DFT results

compound & space group & case & method & remark & result \\
\hline
Ba$_2$ErBiO$_6$ & C2/m & Nb incorporated on the Bi sublattice (NbBi) & r2SCAN, against HSE06's band edges & 4f levels left out & defect's donor level, below the conduction-band bottom 2.95 eV; defect's acceptor level, above the valence-band top 3.26 eV; defect's deepest level, from the nearer band edge 0.71 eV \\
LaPdGe(10$\bar{1}$2) surface & P6$_3$/mmc & - & DFT (r2SCAN) & - & surface energy 1.04 J/m² \\
UNi8 & I4/mmm & (301) surface, no spin & DFT (r2SCAN) & - & work function 4.39 eV \\
ThCo$_2$Ni$_3$(131) surface & Cmmm & - & DFT (r2SCAN) & - & surface energy 2.04 J/m² \\